With PBEsol+D3, we obtain for SnCl3 (C2/m) (under 6 GPa pressure) (remark: doubtful: the cells may differ in a second way, such as a distortion that only some of them made, so their differences needn't come from the stated change; without LO-TO splitting) a top optical phonon of 363 cm⁻¹.

Calculations on ZnNbF6 (P312) ((0001) in-plane biaxial strain of +1.6%) with PET-OMAD-S (machine-learned potential) yield a volume of 13.3 Å³ per atom.

With PET-OMAD-S (machine-learned potential), we obtain for Ta2ZrV2N5 (P3m1) an elastic constant C44 of 171.1 GPa, a Poisson's ratio (Hill average) of 0.225, a longitudinal speed of sound in a polycrystal of 7.333 km/s, a transverse speed of sound in a polycrystal of 4.366 km/s and an elastic Debye temperature of 667.0 K.

With DFT-HSE06, we obtain for Pb5HgSe3Te3 (P3m1) a lowest optical phonon at the zone centre (negative if imaginary) of -25.48 cm⁻¹.

Calculations on SrCaPb2TeSe2S (Pm) with DFT-r2SCAN yield a volume of 29.9 Å³ per atom.

With DFT-PBEsol, we obtain for ScInGaN3 (P3m1) (under 3 GPa pressure) a lowest optical phonon at the zone centre (negative if imaginary) of 115.4 cm⁻¹, a mean lattice thermal conductivity at 300 K of 7.404 W/(m K), a lattice thermal conductivity across the c axis at 300 K of 7.691 W/(m K), a lattice thermal conductivity along the c axis at 300 K of 6.830 W/(m K) and a mean lattice thermal conductivity at 300 K with a single isotope of each element of 7.422 W/(m K).

Calculations on ordered K2Se0.5Te0.5 (R-3m) with DFT-PBEsol yield a bulk modulus of 16 GPa.

With DFT-PBEsol, we obtain for Cu3Sn (I4/mmm) a resistivity at 300 K of 5.6 μΩ cm. Experiment gives Cu3Sn (phase not stated) a resistivity of 8.93 μΩ cm (298 K).

With DFT-HSE06, we obtain for ordered In0.75Al0.25N (R3m) a calculated band gap of 1.13 eV.

Calculations on MgCdHgSnO4 (Cm) with PET-OMat-S (machine-learned potential) yield a volume of 15.7 Å³ per atom.

Calculations on Ru5PdSi4 (P4/mmm) (constrained to the Ru5GeSi4 lattice) with HISS yield a calculated band gap of 0.00 eV.

With DFT-HSE06, we obtain for In2GaN2As (P3m1) an energy of formation of -0.03 eV per atom.

With r2SCAN+SOC, we obtain for Hf2ScN (P63/mmc) (-2.4% strain applied along the [11-20] axis) a density of states within about 0.2 eV of the Fermi level of 0.805 states/eV per atom.

With DFT-PBEsol, we obtain for InGa3PSb3 (Pmm2) an energy of formation of -0.11 eV per atom.

With LDA+U, we obtain for Sr4TiSnO8 (C2/m) a shear modulus (Hill average) of 70.50 GPa, a Young's modulus (Hill average) of 181.2 GPa, a highest zone-centre vibration of the computed cell of 818.9 cm⁻¹, a Poisson's ratio (Hill average) of 0.285, a longitudinal speed of sound in a polycrystal of 6.469 km/s and a transverse speed of sound in a polycrystal of 3.545 km/s.

With PET-OMat-S (machine-learned potential), we obtain for MgMoIr2 (P4/mmm) a bulk modulus of 198 GPa.

Calculations on CrMo2Ir6Zn3 (Cmmm) with mBEEF yield a volume of 13.6 Å³ per atom.

Calculations on Fe4HfSi3 (P4/mmm) ((001) in-plane biaxial strain of -1%) with DFT-r2SCAN (remark: without LO-TO splitting) yield a top optical phonon of 454 cm⁻¹.

Calculations on ordered InAs0.4Sb0.6 (I-4m2) with PET-OMAD-S (machine-learned potential) yield an elastic constant C44 of 28.71 GPa, a Poisson's ratio (Hill average) of 0.302, a Vickers hardness (empirical estimate) of 3.185 GPa, a longitudinal speed of sound in a polycrystal of 3.624 km/s, a transverse speed of sound in a polycrystal of 1.931 km/s and an elastic Debye temperature of 202.3 K.

Calculations on stannite Cu2ZnSnS4 (+1.5% strain applied along the [100] axis) with DFT-r2SCAN yield a lattice constant c of 10.80 Å, a density of 4.588 g/cm³, a mean distance to the nearest neighbour of 2.322 Å, a shortest distance from Zn to its first shell of neighbours of 2.351 Å, a longest distance from Zn to its first shell of neighbours of 2.351 Å and a mean transverse strain of -0.580 %. In experiments on unstrained Cu2ZnSnS4 (kesterite, I-42m), a = 5.427, c = 10.848 Å (powder, X-ray diffraction) and the density is 4.567 g/cm³ (powder, X-ray density, X-ray diffraction).

With DFT-r2SCAN, we obtain for Mg2C3 (C2/m) ((100) in-plane biaxial strain of +3%, no out-of-plane cell relaxation) an energy relative to the unstrained cell of 13.53 meV/atom and a mean in-plane stress, positive in tension of 6.210 GPa.

With rVV10, we obtain for TaSn3S5Se3 (Pm) (constrained to the VSn3S5Se3 lattice) a density of states within about 0.4 eV of the Fermi level of 0.206 states/eV per atom.

With PBEsol+D3(BJ), we obtain for K4Ba4As3P (P-43m) a hole mass (harmonic mean over directions) of 1.187 m_e.

With HISS, we obtain for BaRu2O6 (P-31m) a calculated band gap of 0.00 eV.